* La3Rh2Pt7 in #12, neutral rhodium-site vacancy, 36-site supercell: DFT-r2SCAN electronic DOS in a window of about ±0.4 eV centered on the Fermi energy 0.678 states/eV per atom
* Sc4As3Te in #194, bismuth dopant on an arsenic site (site 1 of 2), Bi doping level: 4.17%: DFT-HSE06 electronic DOS in a window of about ±0.4 eV centered on the Fermi energy 0.241 states/eV per atom
* NbMoB2 in #38: DFT (LDA) electronic DOS in a window of about ±0.4 eV centered on the Fermi energy 0.382 states/eV per atom
* TiMo3Se3Te5 in #1: SOGGA11 electronic DOS in a window of about ±0.4 eV centered on the Fermi energy 0.473 states/eV per atom